Simulation summary

Compound, Space group, System, Method, Remark, Result
Au2In3Sn, R3m, +0.5% uniaxial strain along [1-100], DFT (PBEsol), -, average DOS within approximately ±0.2 eV of the Fermi level 0.357 states/eV per atom; total energy per atom referenced to zero strain 0.118 meV/atom; stress along the uniaxial loading direction (positive for tension) 0.264 GPa
LuTl₃ intermetallic, Pm-3m, using the LaTl₃ cell parameters, WC, doubtful, average DOS within approximately ±0.2 eV of the Fermi level 0.534 states/eV per atom
CuSnO₂ (copper tin oxide), I4mm, -, DFT (PBEsol), -, average DOS within approximately ±0.2 eV of the Fermi level 0.547 states/eV per atom; mean Fermi velocity ⟨v_F⟩ 3.144 10⁵ m/s
W₂In₂PC, Amm2, using the W₂In₂BC cell parameters, DFT (PBEsol), "doubtful: the k-mesh, or the interpolation on it, may be too coarse", average DOS within approximately ±0.2 eV of the Fermi level 0.457 states/eV per atom